Calculated properties

We ran HSE06 on Pb at the Sn position (next to 3 Ge and 1 Si) in SnGe4Si [Pm, No. 6] (1/4 substitution) (remark: doubtful: it includes the strain energy of another functional's geometry) and found that its substitution energy is 0.65 eV. We ran HSE06 on As at the S position (site 3 of 4) in ZnCd6S4Se3 [R3m, No. 160] (1/12 substitution) and found that its theoretical widest gap near the Fermi level is 1.338 eV and its theoretical gap between filled and empty levels is 0.000 eV.